DFT results

| Crystal | Case | Theory | Remark | Effective phonon energy at charge 0, 0/-1 configuration coordinate [meV] | E(q = -1, R_eq of q = 0) − E(q = -1, R_eq of q = -1) [eV] | Huang–Rhys S of the final charge state -1 after a vertical transition at the geometry of charge state 0 | Effective phonon energy at charge -1, 0/-1 configuration coordinate [meV] | Emission linewidth at 0 K for electron capture by the 0 charge state [eV] |
|---|---|---|---|---|---|---|---|---|
| ferroelectric orthorhombic hafnium(IV) oxide | Sc_Hf, net spin 1 μB at charge 0 and 0 μB at charge -1 | r²SCAN | the same atoms are lower as another defect; such values missed their lab check | 23 | 0.93 | 23 | 33 | 0.53 |